Simulation summary

magnesium ruthenium arsenide (MgRuAs) in Pnma, neutral As vacancy defect, 24-atom cell / DFT-r2SCAN / mean radial displacement of the defect's first coordination shell (positive outward) -0.196 Å / largest host-atom relaxation distance 1.707 Å
strontium magnesium copper arsenide (Sr2MgCu3As4) in P-4m2, neutral Mg vacancy defect, 40-atom cell / DFT-r2SCAN / mean radial displacement of the defect's first coordination shell (positive outward) -0.039 Å / largest host-atom relaxation distance 0.204 Å
zirconium tantalum tin selenide (ZrTaSn2Se8) in P2/m, neutral Se vacancy defect (next to 2 Sn and 1 Ta), 36-atom cell / r2SCAN+D3(BJ) / mean radial displacement of the defect's first coordination shell (positive outward) 0.082 Å / largest host-atom relaxation distance 0.504 Å
LaKGeSe4 in P21, neutral Se vacancy defect (site 1 of 4), 28-atom cell / DFT-r2SCAN / mean radial displacement of the defect's first coordination shell (positive outward) -0.502 Å / largest host-atom relaxation distance 0.534 Å
magnesium cadmium zinc sulfide (MgCd4Zn3S8) in Pm, neutral S vacancy defect (site 5 of 8), 32-atom cell / DFT-r2SCAN / mean radial displacement of the defect's first coordination shell (positive outward) -0.451 Å / largest host-atom relaxation distance 0.507 Å
ZrPd2 intermetallic in I4/mmm, neutral Pd-on-Zr antisite, 27-atom cell / DFT-PBEsol / mean radial displacement of the defect's first coordination shell (positive outward) 0.018 Å / largest host-atom relaxation distance 0.339 Å
RbBaHgBi intermetallic in F-43m, neutral Ba-on-Rb antisite, 32-atom cell / DFT-r2SCAN / mean radial displacement of the defect's first coordination shell (positive outward) -0.064 Å / largest host-atom relaxation distance 0.096 Å
NbPt7 intermetallic in C2/m, neutral Nb-on-Pt antisite (next to 3 Nb and 9 Pt), 32-atom cell / DFT-r2SCAN / mean radial displacement of the defect's first coordination shell (positive outward) -0.008 Å / largest host-atom relaxation distance 0.159 Å
Ta4FePt intermetallic in P4/mcc, neutral Pt-on-Ta antisite, 24-atom cell / DFT-r2SCAN / mean radial displacement of the defect's first coordination shell (positive outward) -0.002 Å / largest host-atom relaxation distance 0.115 Å
Sc3Cu2Al intermetallic in P4/mmm, neutral Sc vacancy defect (8-fold site), 24-atom cell / DFT-r2SCAN / mean radial displacement of the defect's first coordination shell (positive outward) 0.047 Å / largest host-atom relaxation distance 0.885 Å
Hf3Rh2In3 intermetallic in P31m, neutral In vacancy defect, 48-atom cell / DFT-r2SCAN / mean radial displacement of the defect's first coordination shell (positive outward) -0.008 Å / largest host-atom relaxation distance 0.084 Å
hafnium germanide (Hf5Ge4) in P63/mcm, neutral Hf vacancy defect (8-fold site), 36-atom cell / DFT-r2SCAN / mean radial displacement of the defect's first coordination shell (positive outward) -0.009 Å / largest host-atom relaxation distance 0.164 Å